DFT results

## wurtzite AlN with Mg on 12.5% of the cation sites and Hf on 12.5% of the cation sites, with the dopants filling whole columns along c, stress-free, Al36Mg6Hf6N48 cell, single domain
LDA results
remark: the same calculation in r2SCAN+rVV10 missed its lab check
piezoelectric tensor component d33: 12.3 pm/V
piezoelectric tensor component d31: -4.7 pm/V
piezoelectric tensor component d15: -2.9 pm/V
effective piezoelectric coefficient d33,f of a clamped film along c: 8.07 pm/V

## wurtzite GaN alloyed with Lu at 50% of the cation sites, stress-free, Ga24Lu24N48 SQS supercell, one configuration, monodomain
r2SCAN results
remark: the same calculation in r2SCAN+rVV10 missed its lab check
piezoelectric tensor component d33: 31.1 pm/V
piezoelectric tensor component d31: -12.0 pm/V
piezoelectric tensor component d15: -2.5 pm/V
effective piezoelectric coefficient d33,f of a clamped film along c: 13.76 pm/V

## wurtzite Ga0.75Sc0.25N with Y on 2.08% of the cation sites, stress-free, one quasi-random Ga35Sc12YN48 cell, single domain
r2SCAN+rVV10 results
remark: this method missed its lab check
piezoelectric tensor component d33: 9.9 pm/V
piezoelectric tensor component d31: -4.0 pm/V
piezoelectric tensor component d15: -3.7 pm/V
effective piezoelectric coefficient d33,f of a clamped film along c: 6.18 pm/V

## wurtzite AlN with In on 4.17% of the cation sites, stress-free, one quasi-random Al46In2N48 cell, single domain
LDA results
remark: the same calculation in r2SCAN+rVV10 missed its lab check
piezoelectric tensor component d33: 5.8 pm/V
piezoelectric tensor component d31: -2.5 pm/V
piezoelectric tensor component d15: -3.4 pm/V
effective piezoelectric coefficient d33,f of a clamped film along c: 4.33 pm/V

## wurtzite GaN with Sc on 25% of the cation sites, with the dopants filling adjacent basal planes in turn, stress-free, Ga36Sc12N48 cell, single domain
r2SCAN results
remark: the same calculation in r2SCAN+rVV10 missed its lab check
piezoelectric tensor component d33: 3.4 pm/V
piezoelectric tensor component d31: -1.6 pm/V
piezoelectric tensor component d15: -7.1 pm/V
effective piezoelectric coefficient d33,f of a clamped film along c: 2.35 pm/V

## Ca,Ta-codoped polar orthorhombic ZrO2 (Pca2₁) with 3.12% Ca and 6.25% Ta on the cation sites, zero stress, single Zr29Ta2CaO64 SQS, single domain, axis 1 ∥ long axis, axis 3 ∥ P (fluorite reference)
PBEsol results
remark: not checked against measurements
piezoelectric tensor component d33: -2.4 pm/V
piezoelectric tensor component d31: -2.7 pm/V
piezoelectric tensor component d32: -2.9 pm/V
piezoelectric tensor component d15: -2.9 pm/V
piezoelectric tensor component d24: 10.0 pm/V
effective piezoelectric coefficient d33,f of a clamped film along c: -4.22 pm/V

## La-substituted polar orthorhombic ZrO2 with La on 6.25% of cation sites, having compensating vacancies on 1.56% and uncompensated vacancies on 3.12% of its O sites, zero stress, single Zr30La2O61 SQS, single domain, axis 1 ∥ long axis, axis 3 ∥ P (fluorite reference)
r2SCAN+rVV10 results
remark: not checked against measurements; the gap is narrow, which makes responses unsure
piezoelectric tensor component d33: -4.0 pm/V
piezoelectric tensor component d31: -1.5 pm/V
piezoelectric tensor component d32: -3.5 pm/V
piezoelectric tensor component d15: -2.7 pm/V
piezoelectric tensor component d24: 7.2 pm/V
effective piezoelectric coefficient d33,f of a clamped film along c: -5.72 pm/V

## wurtzite Al0.75Sc0.25N alloyed with Mg and Hf at 2.08% and 2.08% of the cation sites, respectively, stress-free, Al34Sc12HfMgN48 SQS supercell, one configuration, monodomain
PBEsol results
remark: the same calculation in r2SCAN+rVV10 missed its lab check
piezoelectric tensor component d33: 19.6 pm/V
piezoelectric tensor component d31: -7.2 pm/V
piezoelectric tensor component d15: -3.0 pm/V
effective piezoelectric coefficient d33,f of a clamped film along c: 11.04 pm/V

## wurtzite AlN alloyed with B at 4.17% of the cation sites, stress-free, Al46B2N48 SQS supercell, one configuration, monodomain
PBEsol results
remark: the same calculation in r2SCAN+rVV10 missed its lab check
piezoelectric tensor component d33: 5.7 pm/V
piezoelectric tensor component d31: -2.4 pm/V
piezoelectric tensor component d15: -2.8 pm/V
effective piezoelectric coefficient d33,f of a clamped film along c: 4.30 pm/V

## Lu,Nb-codoped polar orthorhombic Hf0.5Zr0.5O2 (Pca2₁) with 12.5% Lu and 12.5% Nb on the cation sites, zero stress, single Hf12Zr12Lu4Nb4O64 SQS, single domain, axis 1 ∥ long axis, axis 3 ∥ P (fluorite reference)
r2SCAN+rVV10 results
remark: not checked against measurements
piezoelectric tensor component d33: -2.4 pm/V
piezoelectric tensor component d31: -4.1 pm/V
piezoelectric tensor component d32: -2.5 pm/V
piezoelectric tensor component d15: -3.5 pm/V
piezoelectric tensor component d24: 8.6 pm/V
effective piezoelectric coefficient d33,f of a clamped film along c: -4.38 pm/V

## wurtzite ZnO alloyed with Cd at 8.33% of the cation sites, stress-free, Zn44Cd4O48 SQS supercell, one configuration, monodomain
LDA results
remark: the same calculation in r2SCAN+rVV10 missed its lab check
piezoelectric tensor component d33: 13.2 pm/V
piezoelectric tensor component d31: -6.6 pm/V
piezoelectric tensor component d15: -15.4 pm/V
effective piezoelectric coefficient d33,f of a clamped film along c: 6.02 pm/V

## wurtzite ZnO alloyed with Li and Y at 4.17% and 4.17% of the cation sites, respectively, stress-free, Zn44Li2Y2O48 SQS supercell, one configuration, monodomain
r2SCAN results
remark: the same calculation in r2SCAN+rVV10 missed its lab check
piezoelectric tensor component d33: 17.3 pm/V
piezoelectric tensor component d31: -8.1 pm/V
piezoelectric tensor component d15: -13.4 pm/V
effective piezoelectric coefficient d33,f of a clamped film along c: 8.02 pm/V

## wurtzite-type AlN substituted with magnesium on 18.8% of the cation sites and compensating nitrogen vacancies on 6.25% of the nitrogen sites, stress-free, Al39Mg9N45 SQS supercell, one configuration, monodomain
r2SCAN+rVV10 results
remark: this method missed its lab check
piezoelectric tensor component d33: 11.2 pm/V
piezoelectric tensor component d31: -3.9 pm/V
piezoelectric tensor component d15: -3.3 pm/V
effective piezoelectric coefficient d33,f of a clamped film along c: 7.93 pm/V

## wurtzite AlN with Mg on 4.17% of the cation sites and V on 2.08% of the cation sites, stress-free, one quasi-random Al45Mg2VN48 cell, single domain
r2SCAN+rVV10 results
remark: this method missed its lab check
piezoelectric tensor component d33: 5.7 pm/V
piezoelectric tensor component d31: -2.3 pm/V
piezoelectric tensor component d15: -2.5 pm/V
effective piezoelectric coefficient d33,f of a clamped film along c: 4.32 pm/V

## wurtzite AlN alloyed with Mg and Ti at 4.17% and 4.17% of the cation sites, respectively, stress-free, Al44Mg2Ti2N48 SQS supercell, one configuration, monodomain
LDA results
remark: the same calculation in r2SCAN+rVV10 missed its lab check
piezoelectric tensor component d33: 7.3 pm/V
piezoelectric tensor component d31: -2.9 pm/V
piezoelectric tensor component d15: -3.0 pm/V
effective piezoelectric coefficient d33,f of a clamped film along c: 5.25 pm/V

## polar orthorhombic Hf0.5Zr0.5O2 (space group 29) with cation-site Gd at 18.8% and compensating O vacancies on 4.69% of the O sublattice, zero stress, single Hf13Zr13Gd6O61 SQS, single domain, axis 1 ∥ long axis, axis 3 ∥ P (fluorite reference)
r2SCAN+rVV10 results
remark: not checked against measurements; the polar phase is strongly distorted; a more distorted form of the stress-free polar phase is lower
piezoelectric tensor component d33: -1.4 pm/V
piezoelectric tensor component d31: 4.2 pm/V
piezoelectric tensor component d32: -2.1 pm/V
piezoelectric tensor component d15: 1.9 pm/V
piezoelectric tensor component d24: 11.5 pm/V
effective piezoelectric coefficient d33,f of a clamped film along c: -0.96 pm/V

## Hf,C-codoped wurtzite Al0.67Sc0.33N with 2.08% of the cation sites occupied by Hf and 2.08% of the anion sites by C, stress-free, Al31Sc16HfCN47 SQS supercell, one configuration, monodomain
HSE06 results
remark: the same calculation in r2SCAN+rVV10 missed its lab check
piezoelectric tensor component d33: 27.3 pm/V
piezoelectric tensor component d31: -9.5 pm/V
piezoelectric tensor component d15: -1.9 pm/V
effective piezoelectric coefficient d33,f of a clamped film along c: 14.25 pm/V

## polar orthorhombic Hf0.5Zr0.5O2 (space group 29) with cation-site Gd at 12.5% and compensating O vacancies on 3.12% of the O sublattice, zero stress, single Hf14Zr14Gd4O62 SQS, single domain, axis 1 ∥ long axis, axis 3 ∥ P (fluorite reference)
PBEsol results
remark: not checked against measurements
piezoelectric tensor component d33: -1.4 pm/V
piezoelectric tensor component d31: 2.7 pm/V
piezoelectric tensor component d32: -3.4 pm/V
piezoelectric tensor component d15: 4.6 pm/V
piezoelectric tensor component d24: 11.3 pm/V
effective piezoelectric coefficient d33,f of a clamped film along c: -1.77 pm/V

## Mg,Mo-codoped polar orthorhombic ZrO2 (Pca2₁) with 3.12% Mg and 3.12% Mo on the cation sites, zero stress, single Zr30MgMoO64 SQS, single domain, axis 1 ∥ long axis, axis 3 ∥ P (fluorite reference)
LDA results
remark: not checked against measurements
piezoelectric tensor component d33: -3.5 pm/V
piezoelectric tensor component d31: -1.9 pm/V
piezoelectric tensor component d32: -2.8 pm/V
piezoelectric tensor component d15: -2.6 pm/V
piezoelectric tensor component d24: 9.7 pm/V
effective piezoelectric coefficient d33,f of a clamped film along c: -5.08 pm/V

## Hf0.5Zr0.5O2:Ce (Pca2₁, Ce on 3.12% of cation sites), zero stress, single Zr16Hf15CeO64 SQS, single domain, axis 1 ∥ long axis, axis 3 ∥ P (fluorite reference)
HSE06 results
remark: not checked against measurements
piezoelectric tensor component d33: -1.8 pm/V
piezoelectric tensor component d31: -4.1 pm/V
piezoelectric tensor component d32: -2.0 pm/V
piezoelectric tensor component d15: -3.6 pm/V
piezoelectric tensor component d24: 6.3 pm/V
effective piezoelectric coefficient d33,f of a clamped film along c: -3.46 pm/V

## wurtzite AlN alloyed with Cr at 8.33% of the cation sites, stress-free, Al44Cr4N48 SQS supercell, one configuration, monodomain
HSE06 results
remark: the same calculation in r2SCAN+rVV10 missed its lab check
piezoelectric tensor component d33: 7.7 pm/V
piezoelectric tensor component d31: -2.9 pm/V
piezoelectric tensor component d15: -1.9 pm/V
effective piezoelectric coefficient d33,f of a clamped film along c: 5.52 pm/V

## wurtzite AlN alloyed with Be and Ge at 12.5% and 12.5% of the cation sites, respectively, stress-free, Al36Be6Ge6N48 SQS supercell, one configuration, monodomain
r2SCAN+rVV10 results
remark: this method missed its lab check
piezoelectric tensor component d33: 4.3 pm/V
piezoelectric tensor component d31: -1.8 pm/V
piezoelectric tensor component d15: -2.3 pm/V
effective piezoelectric coefficient d33,f of a clamped film along c: 3.34 pm/V

## Sc,Ta-codoped polar orthorhombic Hf0.5Zr0.5O2 (Pca2₁) with 12.5% Sc and 12.5% Ta on the cation sites, zero stress, single Hf12Zr12Sc4Ta4O64 SQS, single domain, axis 1 ∥ long axis, axis 3 ∥ P (fluorite reference)
r2SCAN+rVV10 results
remark: not checked against measurements
piezoelectric tensor component d33: -2.2 pm/V
piezoelectric tensor component d31: -3.8 pm/V
piezoelectric tensor component d32: -2.3 pm/V
piezoelectric tensor component d15: -3.6 pm/V
piezoelectric tensor component d24: 7.2 pm/V
effective piezoelectric coefficient d33,f of a clamped film along c: -3.96 pm/V

## wurtzite AlN alloyed with In at 25% of the cation sites, stress-free, Al36In12N48 SQS supercell, one configuration, monodomain
PBEsol results
remark: the same calculation in r2SCAN+rVV10 missed its lab check
piezoelectric tensor component d33: 5.9 pm/V
piezoelectric tensor component d31: -2.7 pm/V
piezoelectric tensor component d15: -4.4 pm/V
effective piezoelectric coefficient d33,f of a clamped film along c: 4.20 pm/V

## ferroelectric orthorhombic (Pca2_1) HfO2 with 6.25% uncompensated oxygen vacancies (per O site), fully relaxed Hf32O60 supercell, single-domain, x_1 along the long axis and x_3 along P, with P referenced to fluorite
r2SCAN results
remark: not checked against measurements
piezoelectric tensor component d33: -3.9 pm/V
piezoelectric tensor component d31: -2.3 pm/V
piezoelectric tensor component d32: -1.7 pm/V
piezoelectric tensor component d15: -1.8 pm/V
piezoelectric tensor component d24: 7.2 pm/V
effective piezoelectric coefficient d33,f of a clamped film along c: -5.15 pm/V

## wurtzite AlN with Ca on 16.7% of the cation sites and V on 8.33% of the cation sites, stress-free, one quasi-random Al36Ca8V4N48 cell, single domain
r2SCAN results
remark: the same calculation in r2SCAN+rVV10 missed its lab check
piezoelectric tensor component d33: 8.1 pm/V
piezoelectric tensor component d31: -3.3 pm/V
piezoelectric tensor component d15: -4.3 pm/V
effective piezoelectric coefficient d33,f of a clamped film along c: 5.31 pm/V

## wurtzite Ga0.75Sc0.25N with In on 12.5% of the cation sites, stress-free, one quasi-random Ga30Sc12In6N48 cell, single domain
LDA results
remark: the same calculation in r2SCAN+rVV10 missed its lab check
piezoelectric tensor component d33: 10.3 pm/V
piezoelectric tensor component d31: -4.3 pm/V
piezoelectric tensor component d15: -4.2 pm/V
effective piezoelectric coefficient d33,f of a clamped film along c: 6.19 pm/V

## wurtzite GaN with Sc on 16.7% of the cation sites, with the dopants filling adjacent basal planes in turn, stress-free, Ga40Sc8N48 cell, single domain
HSE06 results
remark: the same calculation in r2SCAN+rVV10 missed its lab check
piezoelectric tensor component d33: 3.6 pm/V
piezoelectric tensor component d31: -1.7 pm/V
piezoelectric tensor component d15: -4.2 pm/V
effective piezoelectric coefficient d33,f of a clamped film along c: 2.49 pm/V

## wurtzite ZnO alloyed with Li and B at 4.17% and 4.17% of the cation sites, respectively, stress-free, Zn44Li2B2O48 SQS supercell, one configuration, monodomain
r2SCAN+rVV10 results
remark: this method missed its lab check
piezoelectric tensor component d33: 11.7 pm/V
piezoelectric tensor component d31: -5.8 pm/V
piezoelectric tensor component d15: -13.3 pm/V
effective piezoelectric coefficient d33,f of a clamped film along c: 5.80 pm/V

## polar orthorhombic (Pca21) Hf0.5Zr0.5O2 with Sb on 18.8% of the cation sites and compensating vacancies on 4.69% of the O sites, stress-free, one quasi-random Hf13Zr13Sb6O61 cell, single domain, axis 1 the long one and 3 along the polarization as counted from fluorite
r2SCAN results
remark: not checked against measurements; uncertain, as one strain is very soft
piezoelectric tensor component d33: -1.3 pm/V
piezoelectric tensor component d31: -7.2 pm/V
piezoelectric tensor component d32: -2.3 pm/V
piezoelectric tensor component d15: -11.4 pm/V
piezoelectric tensor component d24: 4.9 pm/V

## charge-compensated Al/Ge co-doped polar orthorhombic HfO2 (Pca2_1) with Al on 12.5% and Ge on 6.25% of cation sites and vacancies on 3.12% of O sites, zero stress, single Hf26Al4Ge2O62 SQS, single domain, axis 1 ∥ long axis, axis 3 ∥ P (fluorite reference)
r2SCAN results
remark: not checked against measurements; the polar phase is strongly distorted; uncertain, as one strain is very soft
piezoelectric tensor component d33: -1.6 pm/V
piezoelectric tensor component d31: -5.2 pm/V
piezoelectric tensor component d32: -0.9 pm/V
piezoelectric tensor component d15: -14.1 pm/V
piezoelectric tensor component d24: 3.7 pm/V

## polar orthorhombic (Pca21) Hf0.5Zr0.5O2 with Al on 12.5% of the cation sites and W on 6.25% of the cation sites, stress-free, one quasi-random Hf13Zr13Al4W2O64 cell, single domain, axis 1 the long one and 3 along the polarization as counted from fluorite
r2SCAN+rVV10 results
remark: not checked against measurements; uncertain, as one strain is very soft
piezoelectric tensor component d33: -4.3 pm/V
piezoelectric tensor component d31: -16.7 pm/V
piezoelectric tensor component d32: -2.9 pm/V
piezoelectric tensor component d15: -16.9 pm/V
piezoelectric tensor component d24: 6.8 pm/V